Computed values

HfTa2NbN4 (P-6m2), Ti_Hf defect, sublattice concentration 1/4; AM05; N(E) within ~0.4 eV of EF: 0.256 states/eV per atom
Li2PtOsO6 (R-3); MS2; N(E) within ~0.4 eV of EF: 0.424 states/eV per atom
K2Mg5Sn3 (I4/mmm); PBE+D3(BJ); N(E) within ~0.4 eV of EF: 0.255 states/eV per atom
Mo3Co3Ge2Si2 (Pm); WC; N(E) within ~0.4 eV of EF: 0.899 states/eV per atom
LaTe3, 2D form; rev-vdW-DF2; N(E) within ~0.4 eV of EF: 0.680 states/eV per atom
CoCuSi4 (R-3m), Ni substituting for Co, 1 in 4; DFT-LDA; N(E) within ~0.4 eV of EF: 0.293 states/eV per atom
ScNbSi4 (I4/mmm), v_Sc^× defect, supercell size: 24 atoms; GGA-PBEsol; N(E) within ~0.4 eV of EF: 0.493 states/eV per atom
Si3C2Ge (Imm2); GGA-PBE; N(E) within ~0.4 eV of EF: 0.131 states/eV per atom
Sr2Zr2Ir4Ga (C2/m), Hf substituting for Zr, 25% Hf; GGA-PBE; N(E) within ~0.4 eV of EF: 0.612 states/eV per atom
TaWMo2Si8 (Pmmm), neutral Si vacancy (next to 4 Mo, 5 Si and 1 Ta), 24-atom cell; r²SCAN; N(E) within ~0.4 eV of EF: 0.318 states/eV per atom
SrAl4 (I4/mmm), Y substituting for Sr, 1 in 5; AM05; N(E) within ~0.4 eV of EF: 0.370 states/eV per atom
Ta12S12AsSe11 (P31m); rev-vdW-DF2 (remark: doubtful); N(E) within ~0.4 eV of EF: 0.660 states/eV per atom